interstitial H in non-crystalline Sn-Zn oxide of metal ratio Sn:Zn = 1:1, site with 2 Zn neighbours, averaged over 5 sites | HSE06 (remark: a learned potential made the glass; not checked against measurements; in r2SCAN it would probably ionise first at some sites) | lowest single-hop barrier (charge -1, H moves among the metals): 0.73 eV
F on O's site in amorphous Ga-Zn oxide (Ga:Zn = 1:1), mean over sites | HISS (remark: a learned potential made the glass; not checked against measurements; a lower hop is often missed; one hop doesn't show how mobile it is) | lowest single-hop barrier (charge +1, F moves to another place): 1.71 eV
an interstitial H2 molecule in amorphous InGaZnO4, mean over sites beside voids | HSE06 (remark: a learned potential made the glass; not checked against measurements) | lowest single-hop barrier (charge 0, H2 moves to another place): 0.80 eV
interstitial N2 in an amorphous In–Ga–Zn oxide with atomic ratio In:Ga:Zn = 4:2:3, mean of void-adjacent sites | DD-PBE0 (remark: a learned potential made the glass; not checked against measurements; a lower hop is often missed; one hop doesn't show how mobile it is) | lowest single-hop barrier (charge 0, N2 moves to another place): 1.92 eV
an interstitial N2 molecule in amorphous In-Ga-Zn oxide (In:Ga:Zn = 5:1:3), mean over sites beside voids | DD-PBE0 (remark: a learned potential made the glass; not checked against measurements; a lower hop is often missed; one hop doesn't show how mobile it is) | lowest single-hop barrier (charge 0, N2 moves to another place): 1.40 eV
interstitial H in non-crystalline In-Si oxide of metal ratio In:Si = 5:1, mean across sites | DD-PBE0 (remark: a learned potential made the glass; not checked against measurements) | lowest single-hop barrier (charge +1, the proton moves to another O): 0.71 eV
O vacancy holding one H in amorphous In-Mg oxide (In:Mg = 5:1), mean across sites | HSE06 (relaxed in HSE06) (remark: a learned potential made the glass; not checked against measurements) | lowest single-hop barrier (charge +1, from H on metal to a hydroxyl): 1.12 eV
interstitial O in amorphous In-Ga-Zn oxide (In:Ga:Zn = 1:3:2), mean over sites | HSE06 (remark: a learned potential made the glass; not checked against measurements; it may sooner change its charge at some sites; a lower hop is often missed) | lowest single-hop barrier (charge -2, the spare oxide ion moves on): 0.94 eV
interstitial H in non-crystalline Sn-Zn oxide of metal ratio Sn:Zn = 1:2, mean across sites | HSE06 (remark: a learned potential made the glass; not checked against measurements) | lowest single-hop barrier (charge +1, the proton moves to another O): 0.63 eV
Cl_O in amorphous In-Ga oxide (In:Ga = 1:1), mean across sites | HSE06 (remark: a learned potential made the glass; not checked against measurements; a lower hop is often missed; one hop doesn't show how mobile it is) | lowest single-hop barrier (charge +1, Cl moves to another place): 1.90 eV
O vacancy holding one H in amorphous In-Ti oxide (In:Ti = 5:1), site with 3 In neighbours, averaged over 3 sites | HSE06 (remark: a learned potential made the glass; not checked against measurements; in r2SCAN it would probably ionise first at some sites) | lowest single-hop barrier (charge +1, from H on metal to a hydroxyl): 1.16 eV
F on O's site in amorphous In-Ga-Zn oxide (In:Ga:Zn = 1:4:1), mean over sites | HSE06 (relaxed in HSE06) (remark: a learned potential made the glass; not checked against measurements; a lower hop is often missed; one hop doesn't show how mobile it is) | lowest single-hop barrier (charge +1, F moves to another place): 1.58 eV
F_O in amorphous Ga-Zn oxide (Ga:Zn = 2:1), mean over 6 sites with 1 Ga + 1 Zn around the defect's anion | HSE06 (remark: a learned potential made the glass; not checked against measurements; a lower hop is often missed; one hop doesn't show how mobile it is) | lowest single-hop barrier (charge +1, F moves to another place): 1.60 eV
interstitial H in non-crystalline In-Y oxide of metal ratio In:Y = 5:1, mean across sites | DD-PBE0 (remark: a learned potential made the glass; not checked against measurements) | lowest single-hop barrier (charge +1, the proton moves to another O): 0.68 eV
F on O's site in amorphous In-Ga-Zn oxide (In:Ga:Zn = 3:1:2), mean over sites | r2SCAN (remark: a learned potential made the glass; not checked against measurements; a lower hop is often missed; one hop doesn't show how mobile it is; the sites that gave a value needn't be typical) | lowest single-hop barrier (charge +1, F moves to another place): 1.20 eV
O-site Cl dopant in amorphous InGaZnO (In/Ga/Zn = 1/2/1), mean across sites | HSE06 (remark: a learned potential made the glass; not checked against measurements; a lower hop is often missed; one hop doesn't show how mobile it is) | lowest single-hop barrier (charge +1, Cl moves to another place): 2.15 eV
an O vacancy in amorphous In-W oxide (In:W = 5:1), mean over sites | DD-PBE0 (remark: a learned potential made the glass; not checked against measurements; only 12 of 24 sites gave a value; in r2SCAN it would probably ionise first at most sites; a larger cell would probably lower r2SCAN's barrier at some sites) | lowest single-hop barrier (charge 0, the vacancy moves): 1.47 eV
interstitial O in amorphous In-Ga-Zn oxide (In:Ga:Zn = 2:3:1), mean over sites | HISS (remark: a learned potential made the glass; not checked against measurements; it may sooner change its charge at some sites; a lower hop is often missed) | lowest single-hop barrier (charge -2, the spare oxide ion moves on): 0.91 eV
F_O in amorphous In-Zn oxide (In:Zn = 5:1), mean across sites | r2SCAN (remark: a learned potential made the glass; not checked against measurements; a lower hop is often missed; one hop doesn't show how mobile it is; the sites that gave a value needn't be typical) | lowest single-hop barrier (charge +1, F moves to another place): 1.54 eV
interstitial H in amorphous In2O3 (in cells of 150 atoms), mean across sites | HSE06 (relaxed in HSE06) (remark: a learned potential made the glass; not checked against measurements; in r2SCAN it would probably ionise first at most sites; a larger cell would probably lower r2SCAN's barrier at most sites) | lowest single-hop barrier (charge -1, H moves among the metals): 0.83 eV
H interstitial in amorphous In-Al-Zn-O (In:Al:Zn = 3:1:2), mean across sites | DD-PBE0 (remark: a learned potential made the glass; not checked against measurements; in r2SCAN it would probably ionise first at some sites; a larger cell would probably lower r2SCAN's barrier at most sites) | lowest single-hop barrier (charge -1, from H on metal to a hydroxyl): 1.19 eV
an interstitial N2 molecule in amorphous In-Ga-Zn oxide (In:Ga:Zn = 1:1:2), mean over sites beside voids | HISS (remark: a learned potential made the glass; not checked against measurements; a lower hop is often missed; one hop doesn't show how mobile it is) | lowest single-hop barrier (charge 0, N2 moves to another place): 2.04 eV